{"formula": "gaseous SiEtF2", "case": "name: ethyldifluorosilicon", "xc": "B2GP-PLYP-D3(BJ)//ωB97X-D3(BJ)", "adiabatic electron affinity [eV]": 1.52}
{"formula": "gaseous ZnH(tBu)", "case": "name: (tert-butyl)hydridozinc", "xc": "ωB97M-V//ωB97X-D3(BJ)", "remark": "not checked against measurements; the ion is at best metastable", "adiabatic electron affinity [eV]": -0.33, "anion vertical detachment energy [eV]": 0.31}
{"formula": "gaseous C10H15 (SMILES C[C](C)C1=CC=C(C)CC1)", "xc": "ωB97M-V//ωB97X-D3(BJ)", "remark": "not checked against measurements", "adiabatic electron affinity [eV]": 0.52}
{"formula": "gaseous CF3CF2CHF2", "case": "name: 1,1,1,2,2,3,3-heptafluoropropane", "xc": "PBE0-D3(BJ)//ωB97X-D3(BJ)", "remark": "not checked against measurements; the ion is at best metastable", "adiabatic electron affinity (the anion is much stretched) [eV]": -0.14, "anion vertical detachment energy (the anion is much stretched) [eV]": 3.34}
{"formula": "gaseous GeMe2(NHtBu)", "case": "name: (tert-butylamido)dimethylgermanium", "xc": "ωB97M-V//ωB97X-D3(BJ)", "remark": "not checked against measurements", "adiabatic electron affinity [eV]": 1.35}
{"formula": "gaseous GeH2(OtBu)", "case": "name: (tert-butoxo)dihydridogermanium", "xc": "ωB97M-V//ωB97X-D3(BJ)", "remark": "not checked against measurements", "adiabatic electron affinity [eV]": 1.82}
{"formula": "gaseous TiCl3(PH3)", "case": "name: trichloro(phosphine)titanium", "xc": "ωB97M-V//ωB97X-D3(BJ)", "remark": "not checked against measurements", "adiabatic electron affinity [eV]": 2.01}
{"formula": "gaseous SbH2(NMe2)", "case": "name: (dimethylamido)dihydridoantimony", "xc": "B2GP-PLYP-D3(BJ)//ωB97X-D3(BJ)", "remark": "not checked against measurements; the ion is at best metastable", "adiabatic electron affinity [eV]": -0.26, "anion vertical detachment energy [eV]": 0.91}